A two-dimensional crystal of ordered Sb$_2$Se$_{1.5}$S$_{1.5}$ was studied in HSEsol (remark: doubtful), where its ionization energy equals 6.2 eV. Within r²SCAN+SOC, silver sulfide(100) (space group P4$_3$2$_1$2) (d$_{slab}$ = 8.9 Å) is found to have an ionization energy of 5.7 eV. Within DFT (PBE), a sheet of LiOH is found to have an ionization energy of 5.1 eV. Within hybrid DFT (HSE06), a sheet of GeCrTe3 (space group R-3) (1 layer) is found to have an ionization energy of 5.2 eV. Within r²SCAN+D3(BJ), a sheet of CdCl2 (space group R-3m) (2 layers) is found to have an ionization energy of 8.4 eV. Within PBE+D3(BJ), KSrCO$_3$F(11$\bar{2}$0) (space group P$\bar{6}$m2) (d$_{slab}$ = 13.1 Å) is found to have an ionization energy of 5.4 eV. tetragonal lanthanum niobate(001) (d$_{slab}$ = 11.7 Å) was studied in DFT (PBE), where its ionization energy equals 6.9 eV. CdSiN$_2$(11$\bar{2}$0) (space group R3m) (d$_{slab}$ = 4.7 Å) was studied in DFT (PBE), where its ionization energy equals 5.1 eV. The (11-20) surface of Al5P3N2 (space group R3m) (5.4 Å film) was studied in hybrid DFT (HSE06), where its ionization energy equals 5.8 eV. The (11-20) surface of PbSnSSe (space group R3m) (8.4 Å film) was studied in hybrid DFT (HSE06), where its ionization energy equals 4.7 eV. The (110) surface of Li2ClF (space group P4/mmm) (11.9 Å film) was studied in DFT (PBE) (remark: doubtful: the cells may differ in a second way, such as a distortion that only some of them made, so their differences needn't come from the stated change), where its ionization energy equals 7.5 eV. Within DFT (PBE), the (110) surface of BNbO4 (space group I41/amd) (4.4 Å film) is found to have an ionization energy of 7.8 eV. A two-dimensional crystal of HfSnS$_4$ (space group P2/m) (number of layers: 2) was studied in HSEsol, where its ionization energy equals 7.2 eV. Within DFT (r2SCAN), lithium nitride(10$\bar{1}$0) (space group P6/mmm) (d$_{slab}$ = 18.8 Å) (remark: doubtful: the cell may not be fully relaxed) is found to have an ionization energy of 2.8 eV. Within DFT (PBE), the (11-20) surface of InGaAsBi (space group R3m) (13.2 Å film) is found to have an ionization energy of 4.2 eV. The (001) surface of wulfenite (PbMoO4) (space group I41/a) (9.2 Å film) was studied in DFT (PBE), where its ionization energy equals 7.1 eV. A two-dimensional crystal of ScGe$_2$SbSe$_5$ (space group P3m1) (1-layer) was studied in rev-vdW-DF2 (remark: doubtful), where its ionization energy equals 5.1 eV. A two-dimensional crystal of ordered In$_{0.5}$Ga$_{0.5}$Se (space group P$\bar{3}$m1) (number of layers: 4) was studied in DFT-LDA, where its ionization energy equals 5.5 eV. Within DFT (PBEsol), ordered Ge$_{0.5}$Si$_{0.5}$O$_2$(010) (space group P2$_1$/c) (d$_{slab}$ = 8.6 Å) is found to have an ionization energy of 8.5 eV. Within PBE+D3(BJ), a sheet of α-MgCl2 (space group R-3m) (2 layers) is found to have an ionization energy of 8.2 eV. Within DFT (PBE), zinc-blende boron phosphide(110) (space group F$\bar{4}$3m) (d$_{slab}$ = 9.6 Å) is found to have an ionization energy of 5.6 eV. Within LDA+SOC, the (110) surface of CsCl-type CsBr (space group Pm-3m) (12.0 Å film) is found to have an ionization energy of 5.3 eV. As measured, CsBr (Pm-3m) has an ionisation energy of 7.29 eV (photoelectric threshold). Within AM05, ordered Ga$_{0.25}$Al$_{0.75}$N(010) (space group Cm) (d$_{slab}$ = 7.9 Å) is found to have an ionization energy of 5.6 eV. Within LAK, ordered Sn$_{0.5}$Si$_{0.5}$O$_2$(010) (space group Pc) (d$_{slab}$ = 16.0 Å) is found to have an ionization energy of 8.7 eV.